Simulation summary

When F on C's site next to a vacancy of Si in 4H-SiC (P63mc) (4H polytype, charge +2, spin 3/2, on the hexagonal site of Si and the quasi-cubic site of C, about Cs symmetry, nucleus: Si with 4 C at 1.84 to 1.89 Å, 1.84 Å from the atom with the most spin, mean of 4 alike) is calculated with PBEsol on HSE06 geometries (remark: a state with opposed spins is lower; not HSE06's ground state; the isotropic part lacks core polarization), the isotropic part of the ²⁹Si hyperfine tensor is 8.34 MHz and the anisotropic ²⁹Si hyperfine constant b (A∥ = a + 2b) is 0.13 MHz. When the complex formed by the carbon interstitial and a substitutional germanium atom in diamond cubic silicon (charge -1, spin 1/2, about Cs symmetry, nucleus: Si with 4 Si at 2.32 to 2.36 Å, 3.69 Å from the atom with the most spin, mean of 2 alike) is calculated with PBEsol on HSE06 geometries (remark: the isotropic part lacks core polarization), the isotropic part of the ²⁹Si hyperfine tensor is -13.8 MHz and the anisotropic ²⁹Si hyperfine constant b (A∥ = a + 2b) is -2.29 MHz.